Calculated properties

MgSO4·4H2O in P1 by r2SCAN+rVV10 → bulk modulus 34 GPa
KNO in Imm2 by HSE06 → theoretical band gap 1.37 eV
copper(II) gallate (CuGa2O4) in Pmma by r2SCAN+U → bulk modulus 190 GPa
CaHg2O3 in C2/c by r2SCAN+rVV10 → ρ 8.66 g/cm3, decomposition energy (negative if stable) 13 meV/atom, cohesive energy (E_coh) 3.48 eV/atom
Pt3Ni2 in P-3m1 by r²SCAN → largest atom-resolved magnetic moment 1.12 μ_B, μ0M 0.00 T, Fermi-level spin polarization magnitude 0.00 %, energy of the lowest non-ferromagnetic order relative to the ferromagnetic state -16 meV per magnetic atom
Pb2TlSbO4 in Pmn2_1 by r2SCAN+rVV10 → ρ 8.70 g/cm3, decomposition energy (negative if stable) 2 meV/atom, cohesive energy (E_coh) 4.10 eV/atom
Bi2CdHgLi2 in P2_1/m by r2SCAN+D4 → net magnetization 0.00 μB per atom
rhombohedral bismuth iron oxide by r²SCAN → ρ 8.34 g/cm3, decomposition energy (negative if stable) 8 meV/atom, cohesive energy (E_coh) 4.57 eV/atom; vs observed: density 8.37 g/cm³
AgCu2AsO4 in P1 by r2SCAN+rVV10 → net magnetization 0.01 μB per atom
InAg3GeO5 in Cmcm by r²SCAN → E_f -1.05 eV/atom
Ti2SeS2 in I4/mmm by r2SCAN+rVV10 → E_f -1.37 eV/atom
CoTcB4 in Pmn2_1 by a learned potential, on a structure that the potential relaxed and DFT didn't → equilibrium volume V0 from ML force field relaxation only (no DFT relaxation) 8.14 Å3/atom, formation energy from a machine-learning potential on its own relaxed structure without DFT relaxation -0.124 eV/atom, MLIP energy above competing phases (MLIP-relaxed structure, no DFT relaxation) 213 meV/atom
germanium (Ge) in Ia-3 by r²SCAN → ρ 5.70 g/cm3, decomposition energy (negative if stable) 167 meV/atom, cohesive energy (E_coh) 3.71 eV/atom, total DOS at the Fermi energy 0.10 per eV per atom; vs observed: density 5.846 g/cm³ (δ, cubic, metastable, decompressed from high pressure); Ge (diamond structure, Fd-3m): cohesive energy 372 kJ/mol
TiCrAs in P-62m by r²SCAN → largest atom-resolved magnetic moment 2.55 μ_B, μ0M 0.55 T, Fermi-level spin polarization magnitude 51 %, energy of the lowest non-ferromagnetic order relative to the ferromagnetic state 90 meV per magnetic atom
Hg2SiSF6 in I-42d, no spin by r²SCAN → theoretical smallest direct band-gap energy Eg,dir 2.56 eV
Mo2V4O13 in P1 by r2SCAN+U (remark: the magnetic order is undecided) → largest atom-resolved magnetic moment 1.42 μ_B, μ0M 0.30 T, energy of the lowest non-ferromagnetic order relative to the ferromagnetic state 1 meV per magnetic atom
Bi4Sn2AuNi in C2/m by r2SCAN+rVV10 → E_f -0.07 eV/atom
PbTiO4 in Cmmm by r2SCAN+rVV10 → mean atomic volume 12.1 Å3/atom
AgHg2FeTe4 in I-42m by r2SCAN+rVV10 → ρ 7.02 g/cm3, cohesive energy (E_coh) 2.53 eV/atom
TiNi2BiO6 in R-3 by r2SCAN+U+rVV10 → E_f -1.80 eV/atom
Rh2MnSi in Fm-3m by r2SCAN+rVV10 → mean atomic volume 13.1 Å3/atom
Zr2TiMo4CrN3 in P4/mmm, (001) surface, no spin by PBEsol → surface energy per unit area 1.70 J m⁻²
Ca3CuNi2N3 in Cccm by r²SCAN → net magnetization 0.00 μB per atom
NaScC2O6 in R-3 by r²SCAN → net magnetization 0.00 μB per atom